Computed values

| Crystal | Space group | Case | Method | Remark | Result |
|---|---|---|---|---|---|
| CuNiO2(100) surface | C2/m | 4.8 Å film | hybrid DFT (HSE06) | doubtful: this k-mesh is coarse for a metal | IP 6.02 eV |
| Se4SnTa | C2/m | 2D sheet, 3 layers | r²SCAN+D3(BJ) | - | avg. NN distance rNN 2.605 Å; thickness between the outermost atoms 15.24 Å; mean interlayer distance 6.064 Å |
| HfN4U3 | Pm-3m | - | HISS | doubtful | mixing enthalpy with respect to Fm-3m UN and Fm-3m HfN -147.0 meV per atom |
| double perovskite La2LiO6Re | - | neutral point defect Vac(Re), 40-atom cell | hybrid DFT (HSE06) | - | calculated width of the largest electronic gap close to EF 2.054 eV; calculated HOMO-LUMO energy gap ΔEHL 0.274 eV; total spin moment per cell 1 μB; largest on-site spin moment 0.464 μB |
| CoSiTa | Pnma | neutral point defect Vac(Ta), 24-atom cell | DFT (PBEsol) | - | electronic density of states near the Fermi level (within about 0.4 eV) 0.636 states/eV per atom |
| Au2CuTa | P4/mmm | neutral point defect O(i), 32-atom cell, from the pure elements | DFT (r2SCAN) | - | formation energy E_f -1.99 eV |
| Pt2Ga2Al | P-3m1 | (11-20) surface, 12.7 Å film | DFT (PBEsol) | - | electronic density of states near the Fermi level (within about 0.2 eV) 0.304 states/eV per atom |
| Al2CuRu3(10-10) surface | P-3m1 | 10.9 Å film | HSE12s | - | calculated band gap 0.00 eV |